Computed values

Compound, Case, Method, d(B–F) for the bond formed by the reaction [angstrom], Boron-fluorine bond order from Mayer analysis for the bond that the reaction forms
the transition state of the gas-phase ligand exchange HfF4 + BCl3 → HfClF3 + BCl2F, "singlet path, step 1 of 2", ωB97X-D3(BJ), 2.10, 0.21
an intermediate of the gas-phase ligand exchange TaHF4 + BH3 → TaH2F3 + BH2F, "singlet, with both the old and the new bonds", ωB97X-D3(BJ), 1.52, 0.60